With GGA-PBE, we obtain for CoNiAl2 (Cmmm) an enthalpy of formation of -0.6 eV/atom. Calculations on HfZr3Se8 (Cmmm) with GGA-PBE (remark: doubtful: it includes the strain energy of another functional's geometry) yield an enthalpy of formation of -1.0 eV/atom. Calculations on Mg2Hg4Se3Te3 (P3m1) with r²SCAN (remark: doubtful: it includes the strain energy of another functional's geometry) yield an enthalpy of formation of -0.5 eV/atom. With PET-MAD-S 1.6 (machine-learned potential), we obtain for TaNbN2 (P-6) an enthalpy of formation of -1.3 eV/atom. Calculations on potassium metasilicate (K2SiO3) (C2/c) with MACE-MPA-0 (machine-learned potential) yield an enthalpy of formation of -2.2 eV/atom. Experimentally, K2SiO3 (phase not stated) has a formation enthalpy of -1548.1 kJ/mol (single crystal, 298.15 K, HF solution calorimetry). Calculations on NaLiNb2O6 (R3) with GGA-PBEsol (remark: doubtful: it includes the strain energy of another functional's geometry) yield an enthalpy of formation of -2.6 eV/atom. Calculations on C14 TiZn2 with GGA-PBEsol yield an enthalpy of formation of -0.2 eV/atom. Calculations on K2CaH2Cl2 (P4/mmm) with MS2 (remark: doubtful: it includes the strain energy of another functional's geometry) yield an enthalpy of formation of -1.4 eV/atom. Calculations on Ag2CdMnCl6 (R3) with GGA-PBE (remark: doubtful: it includes the strain energy of another functional's geometry) yield an enthalpy of formation of -0.8 eV/atom. With PW91, we obtain for Cu2Mn2AsP (P4mm) (remark: not the ground state; doubtful: it includes the strain energy of another functional's geometry) an enthalpy of formation of 0.0 eV/atom. Calculations on BaPbZr2O6 (Cm) with GGA-PBE yield an enthalpy of formation of -2.9 eV/atom. With GGA-PBEsol, we obtain for BaSrHfSnO6 (P4/nmm) an enthalpy of formation of -2.9 eV/atom.